formula & space group & system & theory & result \\
\hline
monoclinic BaSr$_2$Zn intermetallic & C2/m & - & r2SCAN meta-GGA & lattice constant a 8.160 Å; lattice constant b 8.164 Å; lattice constant c 11.38 Å \\
Ga2AlN3 & Cc & Cd substituting for Al, 1 in 6 & r2SCAN meta-GGA & lattice constant a 9.529 Å; lattice constant b 5.509 Å; lattice constant c 6.072 Å; mean distance from the doped site to its 4 nearest neighbours 2.162 Å; change in volume per atom 2.585 % \\